PBEsol on HSE06 bands with spin–orbit coupling gives GaBP2 (P-4m2) (+1% (001) biaxial strain) a p-type carrier mobility at room temperature (orientational average) of 623.9 cm²/(V s) and a hole mobility at room temperature averaged over directions in the strained plane of 583.1 cm²/(V s).
PBEsol on HSE06 bands with spin–orbit coupling gives Al2AsSb (P-4m2) (+0.75% biaxial strain in the (001) plane) (remark: doubtful) a p-type carrier mobility at room temperature (orientational average) of 351.8 cm²/(V s), a hole mobility at room temperature averaged over directions in the strained plane of 379.8 cm²/(V s) and a μh,⊥ (⊥ to strained plane, T = 300 K) of 296.0 cm²/(V s).
PBEsol on HSE06 bands with spin–orbit coupling gives AlBP2 (R3m) (remark: doubtful) a p-type carrier mobility at room temperature (orientational average) of 270.4 cm²/(V s), a hole drift mobility μp (⊥ c, T = 300 K) of 362.6 cm²/(V s) and a μh along c at room temperature of 85.94 cm²/(V s).
PBEsol on HSE06 bands with spin–orbit coupling gives Sc2GaN3 (I4/mmm) (remark: doubtful) a p-type carrier mobility at room temperature (orientational average) of 164.9 cm²/(V s) and a hole drift mobility μp (⊥ c, T = 300 K) of 199.3 cm²/(V s).